Calculated properties

r²SCAN run on Bi7As9O24 (010) in P1, triclinic finished: surface energy per unit area = 0.08 J/m2
r²SCAN run on Y2Ge2O7 (001) in P4_12_12, tetragonal finished: surface energy per unit area = 1.16 J/m2
r²SCAN run on ZrSn2 (11-21) in P6_222, hexagonal finished: surface energy per unit area = 1.11 J/m2
r2SCAN+rVV10 run on GaAlSb2 in P-4m2, (001) surface finished: surface energy per unit area = 0.85 J/m2
r²SCAN run on Mo2Tc2C3 (10-13) in P-6m2, hexagonal finished: surface energy per unit area = 3.47 J/m2
r²SCAN run on TlLuF6 (01-12) in R-3, rhombohedral finished: surface energy per unit area = 0.62 J/m2
r²SCAN run on CaAs2O6 (100) in C2/c, monoclinic finished: surface energy per unit area = 0.64 J/m2
r²SCAN run on Ta2C3 (310) in I-43d, cubic finished: surface energy per unit area = 0.94 J/m2
r2SCAN+rVV10 run on Rb2VSe3 (111) in Cmcm, orthorhombic finished: surface energy per unit area = 0.27 J/m2
r²SCAN run on ordered Mg0.8Cd0.2O (310) in I4/m, tetragonal finished: surface energy per unit area = 0.94 J/m2
r²SCAN run on TlMg7RhSn15O40 in P1, (1-20) surface finished: surface energy per unit area = 0.91 J/m2
r²SCAN run on Pt3Pb3Bi4 (100) in P4/m, tetragonal finished: surface energy per unit area = 0.48 J/m2
r²SCAN run on Sc2HfN3 (111) in P4/nmm, tetragonal finished: surface energy per unit area = 1.81 J/m2
r²SCAN run on Mn2SnO6 (210) in P4_2/mnm, tetragonal (remark: may be polar) finished: surface energy per unit area = 1.42 J/m2
r²SCAN run on BaSrMgMoO6 in F-43m, (110) surface finished: surface energy per unit area = 1.11 J/m2
r²SCAN run on Ba16Pt8O23Se (110) in Amm2, orthorhombic finished: surface energy per unit area = 1.63 J/m2
r²SCAN run on Ta2Co5Rh (101) in P4/mmm, tetragonal finished: surface energy per unit area = 2.72 J/m2
GGA-PBEsol run on Mn4AuB4 (010) in Immm, orthorhombic finished: surface energy per unit area = 1.88 J/m2
r²SCAN run on BaMg2Ga2N4 (110) in P4/m, tetragonal finished: surface energy per unit area = 1.03 J/m2
r²SCAN run on La5Sc3Ti3O18 (01-1) in P-1, triclinic finished: surface energy per unit area = 1.29 J/m2
r2SCAN+rVV10 run on PdAg2 (107) in I4/mmm, tetragonal finished: surface energy per unit area = 1.51 J/m2
r2SCAN+rVV10 run on B3AsP2 in Cmc21, (110) surface finished: surface energy per unit area = 1.74 J/m2
r²SCAN run on Sc2CuAl in Fm-3m, (331) surface finished: surface energy per unit area = 1.45 J/m2
r²SCAN run on LaPtP (11-22) in P-6m2, hexagonal finished: surface energy per unit area = 1.08 J/m2